{"compound": "ScSCl", "space_group": "Pmmn, No. 59", "system": "freestanding sheet, 1 layer", "method": "DFT-LDA", "E_vac − E_VBM [eV]": 6.86}
{"compound": "Mg2CdS2Se(100) surface", "space_group": "Cmc21, No. 36", "system": "18.5 Å film", "method": "DFT-LDA", "E_vac − E_VBM [eV]": 6.17}